{"compound": "Sn3Si5C6Ge2", "space_group": "P3m1", "system": "+0.8% biaxial strain in the (0001) plane", "method": "r2SCAN+rVV10", "remark": "doubtful: a label or description may not fit the structure that was computed", "longest distance from Si to its first shell of neighbours [Å]": 2.012}